Crystal	System	Theory	Remark	Result
C on O's site in a stack of monoclinic ZrO$_2$(010) between TiN(001) electrodes with 5.5 more O per nm²	at interface 1, 0.8 Å away from the last atomic plane of the electrode, bonded to 1×Ti and 2×Zr, 9.2×10¹³ cm⁻²	LAK	one site in one model; the defect moves or rebonds away from this site; includes another atom's leaving its site; includes a wider rearrangement of the stack; not checked against measurements	formation energy for an electron chemical potential equal to the electrode Fermi level, using graphite and gas-phase O$_2$ molecules as references 4.84 eV
F-substituted O site in an a-HfO$_2$ stack with W(110) electrodes on both sides and 6.2 more O per square nanometre	9.5 angstrom from the electrode's outer atomic plane at interface no. 1, inside non-crystalline HfO$_2$, bonding partners 4 Hf, 8.8×10¹³ per square centimetre	LAK	one site in one model; includes a wider rearrangement of the stack; not checked against measurements	ΔE$_f$ at the gate-electrode Fermi level, F$_2$ and O$_2$ molecules as references -0.15 eV